First-principles data

r2SCAN+rVV10 run on C10H12N2O10Zn2 in P2_1/c finished: distance to the next valence band = 0.00 eV
r2SCAN+rVV10 run on KGaPaBr6 in P-31c finished: energy above hull = 53 meV/atom, cohesive energy = 3.69 eV/atom, density = 4.07 g/cm³, formation energy with spin-orbit coupling = -1.493 eV/atom
r2SCAN run on ScTiCu4Al2 in I4_1/amd finished: quadrupole coupling size (Ti) = 1.05 MHz, highest NQR line (Ti) = 0.225 MHz, field gradient Vzz (Cu) = 0.14 ×10²¹ V/m², field gradient's asymmetry (Cu) = 0.23, quadrupole coupling size (Cu) = 0.751 MHz, highest NQR line (Cu) = 0.379 MHz
r2SCAN run on YMgIn in P-62m finished: mean Bader charge (Y) = 1.51 e, mean Bader charge (Mg) = 1.35 e, mean Bader charge (In) = -2.86 e
r2SCAN run on SmCuS2 in P2_1/c finished: electron density of states mass = 0.50 m_e, effective density of conduction states at 300 K = 9e+18 per cm³, distance to the next conduction band = 0.88 eV, hole mass = 0.74 m_e, hole density of states mass = 0.96 m_e, effective density of valence states at 300 K = 2.4e+19 per cm³
r2SCAN run on Ca2Zn15Ga2 in R-3m finished: mean Bader charge (Ca) = 1.35 e, mean Bader charge (Zn) = -0.15 e, mean Bader charge (Ga) = -0.22 e
r2SCAN run on WRhIr2 in Ama2 finished: electrons per atom (filled shells, W 5d) = 4.8, band centre from the Fermi level (filled shells, W 5d) = -3.92 eV, electrons per atom (filled shells, Rh 4d) = 8.2, band centre from the Fermi level (filled shells, Rh 4d) = -3.64 eV, electrons per atom (filled shells, Ir 5d) = 7.8, band centre from the Fermi level (filled shells, Ir 5d) = -4.12 eV
r2SCAN run on RbAgMg2F6 in P4/mmm finished: electron mass (in the ab plane) = 0.61 m_e, electron mass (along c) = 0.88 m_e
r2SCAN run on BiAuOSe in P2_1 finished: electron density of states mass = 0.86 m_e, effective density of conduction states at 300 K = 2e+19 per cm³, distance to the next conduction band = 0.16 eV, hole mass = 1.4 m_e, hole density of states mass = 2.9 m_e, effective density of valence states at 300 K = 1.3e+20 per cm³
r2SCAN run on Mg2PtGe in P2_1/m finished: interband ε2 (0.5 eV) = 59, interband ε2 (0.75 eV) = 35, interband ε2 (1 eV) = 23, interband ε2 (1.25 eV) = 17, interband ε2 (1.5 eV) = 13, interband ε2 (2 eV) = 11
r2SCAN run on Ca2Pd4Si3 in Cmce finished: colour CIELAB (L*) = 80, colour CIELAB (a*) = -1, colour CIELAB (b*) = 11, colour CIELAB (C*) = 11
r2SCAN+rVV10 run on Pb2U3Se8 in C2/m finished: electrons per atom (filled shells, Se 4p) = 4.4, band centre from the Fermi level (filled shells, Se 4p) = -2.72 eV